Within PBEsol+D3(BJ), a (100) slab of K$_{3}$H$_{2}$F (Immm, #71) (slab thickness = 9.7 Å) is found to have an electron affinity χ of 0.81 eV.